DFT results

## CH<sub>3</sub>(ads) on F-precovered Mo(110) with an F areal density of 7.1 × 10^14 cm⁻², simulation cell of 1.12 nm² in the surface plane
rev-vdW-DF2 results
remark: the layer rearranges into a higher form than its reference, and a lower one may exist
q<sub>Bader</sub>(ads): -0.42 e
Δφ on adsorption: -0.40 eV
harmonic ν<sub>max</sub> of the adsorbate: 2908 cm^-1

## atomic Ru adsorbed on Ru(0001) precovered with 5.9 CO per nm², simulation cell of 1.02 nm² in the surface plane
rev-vdW-DF2 results
q<sub>Bader</sub>(ads): 0.03 e
Δφ on adsorption: -0.34 eV
harmonic ν<sub>max</sub> of the adsorbate: 212 cm^-1